First-principles data

transition-state theory on rev-vdW-DF2//r2SCAN+rVV10 predicts that the reaction O-[C8H11O2Si]* + HfCp(NMe2)3 → O-Hf(C5H5)(NMe2)2* + [C8H11O2Si]NMe2* (HfCp(NMe2)3 = (cyclopentadienyl)tris(dimethylamido)hafnium) at a full inhibitor layer of trimethoxy(phenyl)silane (bound by SiPh(OMe)3 + H* → SiC8H11O2* + CH4O; 2.5 per nm²), less one molecule per cell, on a-HfO2 (6.7 OH/nm²) (1.19 nm² cell, gas at 10 Pa) (remark: not checked against measurements; a spectator ligand has slipped on or left its metal; an unconfirmed saddle; one patch of a glass that a learned potential made; other bonds change too; the product can fall back, so it assumes a further step that takes 1 s; the reference layer relaxed to a lower form; with estimated vibrations) has a log10 of the net rate per site in s⁻¹ at 150 °C, for this reaction in the absence of competing ones of -28.4, a log10 of the net rate per site in s⁻¹ at 250 °C, for this reaction in the absence of competing ones of -26.4 and a log10 of the net rate per site in s⁻¹ at 350 °C, for this reaction in the absence of competing ones of -25.0.